Computed values

* V_As near the Al$_2$O$_3$/As-terminated GaAs(001) interface, 9.4 Å into the GaAs from interface 1, the upper As-terminated (001) face of GaAs against Al2O3, at a site bonded to 4 Ga: r2SCAN meta-GGA (remark: one site in one model; a metastable level in HSE06; the same calculation in HSE06 missed its lab check) Fermi level position above the GaAs VBM where the stable charge state changes between +1 and 0 0.48 eV, Fermi level position above the GaAs VBM where the stable charge state changes between 0 and -1 0.43 eV
* As vacancy near the heterointerface of Al$_{0.25}$Ga$_{0.75}$As grown pseudomorphically on GaAs(001), 3.5 Å deep in GaAs, measured from interface 1, 4-fold coordinated by Ga: r2SCAN meta-GGA (remark: one site in one model; one charge is only metastable; the same calculation in HSE06 missed its lab check) Fermi level position above the GaAs VBM where the stable charge state changes between +3 and +2 -0.16 eV, Fermi level position above the GaAs VBM where the stable charge state changes between +3 and +1 -0.28 eV, Fermi level position above the GaAs VBM where the stable charge state changes between +2 and +1 -0.40 eV